Simulation summary

## TiMnCrO6 [P312]
r2SCAN meta-GGA results
remark: not the ground state
density: 4.822 g/cm³
mean distance to the nearest neighbour: 1.899 Å
lattice constant a: 4.811 Å
lattice constant c: 4.309 Å
mean distance from Mn to its 6 nearest neighbours: 1.887 Å
mean distance from Cr to its 6 nearest neighbours: 1.905 Å

## half-Heusler PtTiGe, Co atom occupying a Ti lattice site, substitution level 1/8
r2SCAN meta-GGA results
lattice constant a: 5.942 Å
mean distance from the doped site to its 4 nearest neighbours: 2.588 Å
change in volume per atom: -0.398 %

## Al₅InSbAs₅ [Pm]
r2SCAN meta-GGA results
density: 4.169 g/cm³
mean distance to the nearest neighbour: 2.491 Å
lattice constant a: 7.138 Å
lattice constant b: 4.123 Å
lattice constant c: 10.10 Å
β of the conventional cell: 90.08 °

## Mg₆Hg₃Se₄S₂Te₃ [Cm]
AK13 results
electron effective mass: 0.27 m_e

## wolframite-type ScNbO4 [P2/c], S substituting for O (next to 1 Nb and 2 Sc), 1 in 16
MACE-MPA-0 (machine-learned potential) results
substitution energy: 4.37 eV

## CaS₂C₂O₆F₆ [R3̄], 2D sheet, 2L
r2SCAN+D3(BJ) results
remark: doubtful
hole mass (harmonic mean over directions): 4.234 m_e

## V5BGe3 [P63/mcm], Ga substituting for B, 1 in 4
HSE12s results
density of states within about 0.4 eV of the Fermi level: 0.454 states/eV per atom

## ordered Na₀.₅Li₀.₅BC [Pmm2]
PET-OMAD-S (machine-learned potential) results
bulk modulus: 137 GPa

## ScZrCu4Ga2 [P-6m2]
HSE06 hybrid DFT results
calculated band gap: 0.00 eV

## AlGaInP₃(0 1 0) slab [Cc], 11.9 Å thick layer
HSE06 hybrid DFT results
calculated smallest direct gap: 2.406 eV

## GeSiC [P1], neutral Si-on-Ge antisite (site 1 of 4), 48-atom cell, from the pure elements
r2SCAN+rVV10+SOC results
remark: doubtful: it includes the strain energy of another functional's geometry
formation energy: -0.23 eV

## AlCu₃ [P6₃/mmc], neutral vacant Cu site, periodic cell with 24 atoms
HSE06 hybrid DFT results
remark: doubtful
density of states within about 0.4 eV of the Fermi level: 0.258 states/eV per atom

## Ag₅Se₄ [I4/m], Cu atom occupying an Ag lattice site (6-fold site), substitution level 1/15
DFT (PBEsol) results
lattice constant a: 10.04 Å
lattice constant c: 4.243 Å
mean distance from the doped site to its 6 nearest neighbours: 2.577 Å
change in volume per atom: -1.679 %

## Al₂InP₂Sb [I4̄m2]
DFT (PBEsol) results
volume: 24.8 Å³/atom

## CaSb₂F₁₂, neutral vacant F site (site 1 of 6) in a sheet, periodic cell with 30 atoms
SOGGA results
remark: doubtful
ionization potential: 7.79 eV

## Pd4Cu3As [I4/mmm], neutral Cu vacancy (next to 4 As, 2 Cu and 8 Pd), 32-atom cell
r2SCAN meta-GGA results
mean outward shift of the defect site's first shell of neighbours: -0.022 Å
largest shift of a host atom: 0.100 Å